DFT results

wurtzite GaN (space group P63mc), nearest-neighbor Fe_{Ga}–O_{N} pair, charge +1, spin 5/2, about Cs symmetry, nucleus: Ga with 4 N at 1.94 to 1.96 Å, 3.17 Å from the atom with the most spin, mean of 2 alike
functional: PBEsol on HSE06 geometries
remark: the isotropic part lacks core polarization
Fermi contact term for ⁶⁹Ga: 8.19 MHz
dipolar hyperfine coupling T(⁶⁹Ga) (A∥ = A_iso + 2T): 1.39 MHz